Calculated properties

scandium-doped wurtzite GaN (41.7% of cation sites) with dopants filling consecutive basal planes in turn, stress-free, Ga28Sc20N48 cell by LDA (remark: not checked against measurements) -> thickness-mode electromechanical coupling coefficient kt² 4.3 %